Computed values

At the r²SCAN+rVV10 level, the etch step (*Si)2(*SiCl)SiCl + HCl(g) → (*Si)2SiCl2 + *SiHCl (HCl breaking the Si-Si dimer bond; doped with P; P in place of a subsurface Si, two bonds from the site) on Cl-terminated Si(100)-(2×1) (one Cl per dimer atom) (1.18 nm² surface cell) (remark: a state is metallic, and so sensitive to the k-mesh) shows a Si-Cl distance at the transition state (a bond that the reaction forms) of 3.09 Å, a Si-H distance at the transition state (a bond that the reaction forms) of 1.74 Å, a scissile Cl–H bond length in the transition structure of 1.81 Å, a scissile Si–Si bond length in the transition-state geometry of 2.93 Å and a lower bound on the magnitude of the TS imaginary frequency of 695 cm^-1.